Computed values

[PBE] ordered Na2Se0.5S0.5 (space group P4/mmm, no. 123) (remark: doubtful: the cell isn't fully relaxed): mixing energy relative to Na2S and Na2Se in the Fm-3m structure = 8.197 meV per atom